Simulation summary

Formula  Case  Functional  Remark  Minimum segregation energy over all sites, relative to the most stable bulk Mo site (negative if bound) [eV]
bcc Mo Σ17(530)/[001] symmetric tilt GB with Sc solute atoms  1.15 solutes per nm² of boundary  RPBE  the same calculation in r2SCAN missed its lab check  -0.45